Computed values

Lu/Nb co-substituted Pca2₁ HfO2 (Lu on 6.25% of cation sites, Nb on 6.25% of cation sites) (fully relaxed Hf28Lu2Nb2O64 supercell, one special quasi-random structure) was studied in r2SCAN+rVV10, where its mean Born effective charge of Lu equals 3.91 e, its mean Born effective charge of Hf equals 5.23 e, its mean Born effective charge of Nb equals 6.17 e and its mean Born effective charge of O equals -2.60 e.